{"compound": "CrNi3", "space_group": "Pmmm, no. 47", "system": "+1% (001) biaxial strain", "method": "DFT (LDA)", "mean density of states in a window of roughly ±0.2 eV centred on EF [states/eV per atom]": 1.251, "mean Fermi speed [10⁵ m/s]": 2.556, "largest local magnetic moment (spin contribution) [μB]": 0.000, "elastic strain energy [meV atom⁻¹]": 3.470, "average of the two in-plane principal stresses (tension taken as positive) [GPa]": 5.086}
{"compound": "Au2CTi2", "space_group": "R-3m, no. 166", "method": "DFT-r2SCAN", "mean density of states in a window of roughly ±0.2 eV centred on EF [states/eV per atom]": 0.420, "VRH shear modulus G [GPa]": 63.60, "Young's modulus E in the Hill approximation [GPa]": 168.0, "C11 [GPa]": 240.9, "C12 [GPa]": 104.0, "C13 [GPa]": 112.2}
{"compound": "CoGaGe", "space_group": "P4/nmm", "method": "DFT-PBEsol", "mean density of states in a window of roughly ±0.2 eV centred on EF [states/eV per atom]": 0.416, "DOS spin polarization near EF [%]": 21.92, "largest local magnetic moment (spin contribution) [μB]": 0.500, "MAE (positive for easy axis) [meV atom⁻¹]": 0.020, "MAE per unit volume (positive for easy-axis anisotropy) [MJ/m³]": 0.224, "μ_orb of the most magnetic element [μB]": 0.027}
{"compound": "BaGa6Pd", "space_group": "P4/mmm, no. 123", "system": "+2% (001) biaxial strain", "method": "optB88-vdW", "mean density of states in a window of roughly ±0.2 eV centred on EF [states/eV per atom]": 0.384}
{"compound": "NiSc3Zn2", "space_group": "P-3m1, no. 164", "system": "under 6 GPa", "method": "vdW-DF2", "mean density of states in a window of roughly ±0.2 eV centred on EF [states/eV per atom]": 0.741}
{"compound": "AsCu3S4", "space_group": "P-43m, no. 215", "system": "-2.4% (001) biaxial strain, out-of-plane dimension fixed", "method": "DFT-PBEsol", "mean density of states in a window of roughly ±0.2 eV centred on EF [states/eV per atom]": 0.247, "elastic strain energy [meV atom⁻¹]": 12.69, "average of the two in-plane principal stresses (tension taken as positive) [GPa]": -4.874}
{"compound": "GdGePt3", "space_group": "P4mm, no. 99", "method": "DFT (LDA)", "mean density of states in a window of roughly ±0.2 eV centred on EF [states/eV per atom]": 0.475, "DOS spin polarization near EF [%]": -11.52, "largest local magnetic moment (spin contribution) [μB]": 6.873}
{"compound": "AgAl3Cu", "space_group": "Imm2, no. 44", "system": "lattice fixed to that of NiCuAl3", "method": "DFT-r2SCAN", "mean density of states in a window of roughly ±0.2 eV centred on EF [states/eV per atom]": 0.350}
{"compound": "Al4Mn3", "space_group": "Immm, no. 71", "method": "DFT-r2SCAN", "mean density of states in a window of roughly ±0.2 eV centred on EF [states/eV per atom]": 0.400, "DOS spin polarization near EF [%]": -30.44, "largest local magnetic moment (spin contribution) [μB]": 3.289}
{"compound": "Cr2TaNbC4", "space_group": "P2/m", "method": "DFT-HSE06", "mean density of states in a window of roughly ±0.2 eV centred on EF [states/eV per atom]": 0.163, "DOS spin polarization near EF [%]": 16.69, "VRH shear modulus G [GPa]": 212.0, "Young's modulus E in the Hill approximation [GPa]": 503.8, "largest local magnetic moment (spin contribution) [μB]": 2.534, "Hill-averaged Poisson ratio": 0.188}
{"compound": "GaNi4SnTi2", "space_group": "P4/mmm, no. 123", "method": "DFT-HSE06", "remark": "doubtful: the k-mesh, or the interpolation on it, may be too coarse", "mean density of states in a window of roughly ±0.2 eV centred on EF [states/eV per atom]": 0.581}
{"compound": "Sn2ZrSeTe5", "space_group": "P3m1", "method": "rev-vdW-DF2", "mean density of states in a window of roughly ±0.2 eV centred on EF [states/eV per atom]": 0.426}
{"compound": "GePd4", "space_group": "P4/nbm, no. 125", "method": "HSEsol", "remark": "doubtful", "mean density of states in a window of roughly ±0.2 eV centred on EF [states/eV per atom]": 0.325}
{"compound": "Au7Cu", "space_group": "Fmmm", "method": "DFT (LDA)", "mean density of states in a window of roughly ±0.2 eV centred on EF [states/eV per atom]": 0.283}
{"compound": "BaMoSe3", "space_group": "Pm-3m, no. 221", "method": "DFT-PBEsol", "mean density of states in a window of roughly ±0.2 eV centred on EF [states/eV per atom]": 0.690}
{"compound": "InNiPdSn", "space_group": "P4mm, no. 99", "system": "ε = -3.6% along [001], all other strain components zero", "method": "DFT (LDA)", "mean density of states in a window of roughly ±0.2 eV centred on EF [states/eV per atom]": 0.368, "mean Fermi speed [10⁵ m/s]": 6.762}